First-principles data

When AlCa3 [Pnma, #62] is calculated with r²SCAN, the formation energy per atom is -0.14 eV atom⁻¹.
When Al2SiTe [I-42d] (temperature: 600, bands: hse06, doping: 19) is calculated with Boltzmann transport at a constant relaxation time (r2SCAN's bands fitted to HSE06's, with spin-orbit coupling), the n-type Seebeck coefficient S (10¹⁹ cm⁻³, 600 K, CRTA) is -383 uV/K, the conductivity mass of electrons (n = 10¹⁹ cm⁻³, T = 600 K) is 0.44 mₑ, the electron Fermi-surface complexity factor (carrier density 10¹⁹ cm⁻³, T = 600 K) is 3.3, the peak thermoelectric power factor (PF) for electrons at 600 K with a constant relaxation time of 10 fs is 25.8 μW/(cm K²), the doping-optimised n-type power factor along the most favourable axis at 600 K for a 10 fs scattering time is 32.1 μW/(cm K²) and the best-to-worst-axis S²σ ratio at 600 K, at the electron concentration that maximises the best-axis S²σ is 2.4.